| Formula | Space group | System | Theory | Remark | Result |
|---|---|---|---|---|---|
| β-calcium nitride | - | La dopant on a Ca site | r2SCAN with HSE06 band edges | further charges may be stable | (0/+1) thermodynamic transition level above the valence band edge 1.70 eV; (0/+1) thermodynamic transition level below the conduction band edge 0.02 eV |
| Ba₂ScO₃F | I4mm | O antisite on the F site | r2SCAN with HSE06 band edges | further charges may be stable | (−1/0) thermodynamic transition level above the valence band edge 0.97 eV; (−1/0) thermodynamic transition level below the conduction band edge 4.07 eV |
| Dy₂OS₂ | P2₁/c | Cl dopant on a S site, Wyckoff position 4e at (0.18, 0.63, 0.58) | r2SCAN with HSE06 band edges | 4f levels left out | (0/+1) thermodynamic transition level above the valence band edge 3.45 eV; (0/+1) thermodynamic transition level below the conduction band edge 0.09 eV |
| Sr₃Ga₄O₉ | P1̄ | Ga interstitial | DD-RSH-CAM | - | (+1/+3) thermodynamic transition level above the valence band edge 4.12 eV; (+1/+3) thermodynamic transition level below the conduction band edge 2.64 eV |
| Cu2MgSiSeS3 | Cm | Se vacancy | r2SCAN with HSE06 band edges | - | (0/+2) thermodynamic transition level above the valence band edge 0.56 eV; (0/+2) thermodynamic transition level below the conduction band edge 2.12 eV; (−1/0) thermodynamic transition level above the valence band edge 2.01 eV; (−1/0) thermodynamic transition level below the conduction band edge 0.67 eV; (−2/−1) thermodynamic transition level above the valence band edge 2.46 eV; (−2/−1) thermodynamic transition level below the conduction band edge 0.22 eV |
| takedaite (tricalcium diborate) | - | Li dopant on a Ca site | DD-RSH-CAM | further charges may be stable | (−1/0) thermodynamic transition level above the valence band edge 2.25 eV; (−1/0) thermodynamic transition level below the conduction band edge 6.54 eV |
| Ca2Bi2Se5 | P-3m1 | F on Se's site, site 2d at 1/3 2/3 0.8 | r2SCAN+rVV10 with HSE06 band edges | further charges may be stable | (−1/+1) thermodynamic transition level above the valence band edge 0.93 eV; (−1/+1) thermodynamic transition level below the conduction band edge 0.51 eV |
| α-Al2O3 | R-3c | Y on Al's site next to a vacancy of Al | HSE06 | Y_Al–v_Al(+2) can rearrange into a lower defect; the host may rearrange around Y_Al–v_Al(+2); Y_Al–v_Al(+1) can rearrange into a lower defect; the host may rearrange around Y_Al–v_Al(+1); Y_Al–v_Al can rearrange into a lower defect | (+1/+2) thermodynamic transition level above the valence band edge 0.73 eV; (+1/+2) thermodynamic transition level below the conduction band edge 7.37 eV |
| Cu₂CdSnTe₃S | Cm | F dopant on a Te site, 4b position, fractional coordinates 0.13, 0.25, 0.76 | r2SCAN+rVV10 with HSE06 band edges | - | (−1/+1) thermodynamic transition level above the valence band edge 0.42 eV; (−1/+1) thermodynamic transition level below the conduction band edge 0.30 eV |
| orthorhombic lutetium molybdate | - | Nb dopant on a Mo site, Wyckoff position 8d at (0.14, 0.39, 0.38) | HSE06 | - | (+1/+2) thermodynamic transition level above the valence band edge 1.22 eV; (+1/+2) thermodynamic transition level below the conduction band edge 4.26 eV; (−1/+1) thermodynamic transition level above the valence band edge 1.70 eV; (−1/+1) thermodynamic transition level below the conduction band edge 3.78 eV |
| Sr₃O(CO₄) | I4/mcm | Y dopant on a Sr site, Wyckoff position 8h (0.18, 0.68, 0) | HSE06 | - | (0/+1) thermodynamic transition level above the valence band edge 5.44 eV; (0/+1) thermodynamic transition level below the conduction band edge 1.15 eV; (−1/0) thermodynamic transition level above the valence band edge 6.29 eV; (−1/0) thermodynamic transition level below the conduction band edge 0.29 eV |
| monoclinic zirconium oxide | - | Ca-Ca pair (Ca_Zr–Ca_Zr) | HSE06 | the host may rearrange around Ca_Zr–Ca_Zr(-1); the host may rearrange around Ca_Zr–Ca_Zr(-2) | (−2/−1) thermodynamic transition level above the valence band edge 1.17 eV; (−2/−1) thermodynamic transition level below the conduction band edge 4.04 eV |
| Y₂WO₆ (yttrium oxytungstate) | P2₁2₁2₁ | F dopant on an O site, Wyckoff position 4a (0.08, 0.84, 0.03) | HSE06 | - | (0/+1) thermodynamic transition level above the valence band edge 3.96 eV; (0/+1) thermodynamic transition level below the conduction band edge 1.03 eV |
| ScNbO4 | Pnc2 | interstitial Nb | HSE06 | further charges may be stable | (+4/+5) thermodynamic transition level above the valence band edge 2.83 eV; (+4/+5) thermodynamic transition level below the conduction band edge 2.09 eV; (+3/+4) thermodynamic transition level above the valence band edge 2.87 eV; (+3/+4) thermodynamic transition level below the conduction band edge 2.05 eV; (+1/+3) thermodynamic transition level above the valence band edge 3.57 eV; (+1/+3) thermodynamic transition level below the conduction band edge 1.35 eV |
| zinc-blende CdTe | F-43m | interstitial Cd | HSE06 | further charges may be stable | (+1/+2) thermodynamic transition level above the valence band edge 1.39 eV; (+1/+2) thermodynamic transition level below the conduction band edge 0.19 eV; (0/+1) thermodynamic transition level above the valence band edge 1.44 eV; (0/+1) thermodynamic transition level below the conduction band edge 0.14 eV |
| HgZnS₂ | Cm | H interstitial defect | DD-RSH-CAM | - | (0/+1) thermodynamic transition level above the valence band edge 1.91 eV; (0/+1) thermodynamic transition level below the conduction band edge 0.00 eV |
| CuPt-ordered InGaP₂ | - | In vacancy | r2SCAN with HSE06 band edges | - | (−3/−2) thermodynamic transition level above the valence band edge 1.14 eV; (−3/−2) thermodynamic transition level below the conduction band edge 0.35 eV |
| α-quartz silicon dioxide | - | Hf-C pair (Hf_Si–C_O) | PBE0 | C_O–Hf_Si(-1) has rearranged away from the named sites | (−1/0) thermodynamic transition level above the valence band edge 4.46 eV |
| double perovskite strontium magnesium tungstate | I4/m | Sr antisite on the Mg site | r2SCAN with HSE06 band edges | - | (0/+1) thermodynamic transition level above the valence band edge 1.03 eV; (0/+1) thermodynamic transition level below the conduction band edge 3.43 eV |
| Hf₃TiO₈ | I4̄2m | Nb dopant on a Hf site, Wyckoff 4d, x = 0, y = 0.5, z = 0.25 | DD-RSH-CAM | - | (0/+1) thermodynamic transition level above the valence band edge 4.17 eV; (0/+1) thermodynamic transition level below the conduction band edge 2.11 eV; (−1/0) thermodynamic transition level above the valence band edge 4.72 eV; (−1/0) thermodynamic transition level below the conduction band edge 1.56 eV |
| brownmillerite Sr₂ScGaO₅ | - | N dopant on an O site, 4b position, fractional coordinates 0.25, 0.66, 0.34 | r2SCAN with HSE06 band edges | - | (−1/0) thermodynamic transition level above the valence band edge 1.62 eV; (−1/0) thermodynamic transition level below the conduction band edge 2.89 eV |
| BeCdSn2As4 | I-4 | Al on Be's site | HSE06 | further charges may be stable | (0/+1) thermodynamic transition level above the valence band edge 0.83 eV; (0/+1) thermodynamic transition level below the conduction band edge 0.00 eV |
| orthorhombic barium indate | - | Sn dopant on an In site, Wyckoff position 4a (0, 0, 0.5) | HSE06 | further charges may be stable | (0/+1) thermodynamic transition level above the valence band edge 2.17 eV; (0/+1) thermodynamic transition level below the conduction band edge 0.02 eV |
| Li4UO5 | I4/m | Ta on U's site | DD-RSH-CAM | - | (−1/+1) thermodynamic transition level above the valence band edge 2.04 eV; (−1/+1) thermodynamic transition level below the conduction band edge 3.78 eV |